r²SCAN molecular dynamics run on initially bare W(110), then modified (added Cl: 3.5 per nm²), recoil ejection of Cl from the surface, kick along the outward normal to the Cl atom, which has 3 Cl-W bonds to the surface and is outermost, 0.85 nm² cell at 0 K, one trajectory after a recoil of 4.479 eV finished: out-of-plane kinetic energy of the chlorine atom at 10.5 fs = 3.84 eV, out-of-plane kinetic energy of the chlorine atom at 23.09 fs = 2.79 eV, out-of-plane kinetic energy of the chlorine atom at 38.09 fs = 1.90 eV, out-of-plane kinetic energy of the chlorine atom at 53.08 fs = 1.34 eV, out-of-plane kinetic energy of the chlorine atom at 74.73 fs = 0.92 eV, out-of-plane kinetic energy of the chlorine atom at 100.21 fs = 0.71 eV
HSE run on zinc-blende GaP [No. 216], Ru at an interstitial site finished: shortest Ru–Ga bond length, q = +2 = 2.54 Å, shortest Ru–Ga bond length, q = +1 = 2.50 Å, shortest Ru–Ga bond length, q = 0 = 2.48 Å, shortest Ru–P bond length, q = -2 = 2.36 Å
r²SCAN+rVV10 run on w-ZnO:Mg with Mg at 33.3% of cation sites, (0001) film, ε_xx = ε_yy = +1%, single SQS cell (Zn₃₂Mg₁₆O₄₈), single ferroelectric domain finished: clamped-ion piezoelectric constant e33 = -0.45 C/m², internal-strain contribution to the piezoelectric constant e33 = 2.09 C/m², clamped-ion elastic constant C33 = 278 GPa
r²SCAN+rVV10 run on polar orthorhombic (Pca21) ZrO₂ with Te on 3.12% of the cation sites, relaxed lattice parameters and positions (zero stress), one Zr₃₁TeO₆₄ SQS, no configurational averaging finished: volumetric mass density = 6.064 g/cm3, effective IR-active phonon frequency = 303 cm-1
rev-vdW-DF2 run on reaction RhCl(PF₃)₂* + AlCl₂* → Rh(PF₃)₂* + AlCl₃* on the Al/Rh-terminated RhAl(110) surface (remark: this method missed its lab check; a lower minimum lies just before the saddle; the top lies below the separated reactants or products) finished: activation energy relative to the separately adsorbed reactants = -0.09 eV
ωB97M-V//ωB97X-D3(BJ) run on NiHI⁺(g) dissociating from its rearranged geometry to NiI⁺(g) and H(g) (remark: not checked against measurements; a ground state's spin is unsure) finished: D(0 K) = 2.75 eV
GGA-PBEsol run on SrZrO₃ perovskite, (111)-oriented single-domain P21/c film, misfit strain u_m = +2%, pseudocubic axes ordered a ≤ b ≤ c, 0 K, fixed-strain boundary conditions (remark: not checked against measurements) finished: min. principal dielectric constant (static) = 37.4, principal static dielectric constant ε_2 (ε_1 ≤ ε_2 ≤ ε_3) = 42.8, static dielectric constant κ along the highest-permittivity principal axis = 50.1
r²SCAN+rVV10 on r²SCAN geometries run on Ru [No. 194], cleavage fracture on a (0001) plane decorated with Be_Ru substitutional defects, Be coverage 3.95 atoms nm⁻² or 1 per 4 primitive 1×1 cells, no net cell charge, cleavage through a 2.13 Å interlayer gap (remark: not checked against measurements) finished: change in the work of rigid separation from the pure host value, per beryllium atom = -0.96 eV, ideal cleavage strength (rigid separation, estimated at the opening where the r2SCAN stress peaks) = 38.4 GPa, relative change in peak traction compared with the pure crystal, estimated at the r2SCAN peak opening = -8.7 %
transition-state theory on rev-vdW-DF2//r²SCAN+rVV10 (no better than guessing on published processes) run on model Mo native-oxide surface (amorphous MoO₃, 4.1 OH sites/nm²) with respect to amorphous SiO₂ (4.1 OH sites/nm²), initial uptake of HfCl4 after the inhibitor butylphosphonic acid (100 Pa; a layer with a one-molecule gap in each cell wherever it stays), partial pressure of the precursor: 10 Pa (remark: this method missed its lab check on sticking probabilities; first steps on ideal surfaces, not a film's selectivity; one patch of a glass that a learned potential made; the slab has a lower form; this approach missed its lab check on selectivity; uptake on SiO2 may be too high; uptake on oxidised Mo is rough) finished: decimal log of the ratio of uptake rates on oxidized Mo and on SiO₂ at 150 °C = 0.0, decimal log of the ratio of uptake rates on oxidized Mo and on SiO₂ at 250 °C = -0.1, decimal log of the ratio of uptake rates on oxidized Mo and on SiO₂ at 350 °C = -0.4
HSE run on Cl at an interstitial site in amorphous In-Zn oxide (In:Zn = 5:1 at. ratio), site-averaged, E_F at the CBM, relative to ½Cl₂ (remark: a learned potential made the glass; not checked against measurements) finished: defect formation energy, q = -1 = -0.41 eV
CCSD(T)//ωB97X-D3(BJ) run on the gas-phase dissociative ionization e⁻ + Si2F6 → SiF3SiF2⁺ + F + 2 e⁻, parent molecule: hexafluorodisilane (remark: not checked against measurements) finished: 0 K thermochemical threshold energy = 15.11 eV
r²SCAN-D4/SMD//B3LYP-D4 run on the aqueous cleavage of the Zn-O bond of Zn(OH)(H2O)2-OIn(OH)2(H2O) (a cluster model of an oxide of In, Ga, Zn or Sn, such as IGZO or ITO) by oxalic acid, 3 further explicit waters, etchant at 1 mol/L, an alternative to the lowest path found, a path on which the metal first binds the new group (remark: this method missed its lab check; the vibrations don't confirm a saddle; the metal has fewer neighbors than in many solids, so may react far more easily than its film; the metal may hold too few waters; ωB97M-V's barriers on metals are below measured ones; forms with a further bridge, which can be much lower, were left out) finished: maximum Gibbs energy rise from the reactants or any minimum to a later transition state at 25 °C = 44.2 kJ/mol
ωB97X-D3(BJ) run on product complex of the gas-phase reaction CoCp(CO)2 + Si(NH2)4 → Co(NH2)(CO)2 + Si(NH2)3(cyclo[CHCHCHCHCH]), singlet; second reactant: a molecular model of an amino group; surface modeled: silicon nitride finished: Si-C internuclear distance for the bond formed in going from reactants to products = 1.96 Å, Mayer bond order (MBO) of the Si–C bond created during the reaction = 0.88
scalar-relativistic CCSD(T) run on Sn + Ba system (two neutral atoms in free space), lowest electronic state found, relative to the separated-atom limit (remark: not checked against measurements) finished: pair interaction energy at an interatomic distance of 1.6 Å = 34.30 eV, pair interaction energy at an interatomic distance of 1.8 Å = 16.57 eV, pair interaction energy at an interatomic distance of 2 Å = 7.657 eV, pair interaction energy at an interatomic distance of 2.2 Å = 3.237 eV, pair interaction energy at an interatomic distance of 2.4 Å = 1.122 eV, pair interaction energy at an interatomic distance of 2.6 Å = 0.142 eV
HSE06 on r²SCAN geometries run on InGaZnO₄ with an amorphous structure, Ga atom (neighbours O at 1.84, 1.84 and 1.86 Å; nearest metal Zn at 2.80 Å; 1.63 Å from the defect) with the most spin in its sphere at an O vacancy (charge +1; the missing O was bonded to 2 Ga and 2 Zn; nearest metals Ga at 1.6 Å, Zn at 1.9 Å, Zn at 2.4 Å, Ga at 2.4 Å and Zn at 3.5 Å) (remark: not checked against measurements; a learned potential made the glass; this method's Ga and In couplings were 30 to 70% too small in two measured radicals; the isotropic part lacks core polarization; this form is never the stable one in HSE06) finished: ⁶⁹Ga Fermi-contact hyperfine constant = 1161 MHz, ⁶⁹Ga hyperfine tensor principal component with the smallest absolute value = 1096 MHz, principal value of A(⁶⁹Ga) with the second-largest magnitude = 1099 MHz, ⁶⁹Ga hyperfine tensor eigenvalue of greatest magnitude = 1288 MHz
r²SCAN with semicore states run on Ga-Zn-O in the amorphous phase (Ga:Zn at. ratio 1:2), Zn atom (bonded to 4 O at 1.91 to 2.10 Å), pristine structure from quench run 2 (remark: such values missed their lab check; a learned potential made the glass; the sign means little, as η is near 1) finished: ⁶⁷Zn quadrupolar coupling constant C_Q = 22.8 MHz